InGaAs2 in P-4m2, on the lattice of InGaP2 | DFT (r2SCAN) | calculated Eg^dir: 0.958 eV; vs expt.: unstrained Ga0.5In0.5As (alloy, F-43m): band gap = 0.75 eV
Pb2TiHfO6 in Amm2 | HSE03 | calculated Eg^dir: 3.150 eV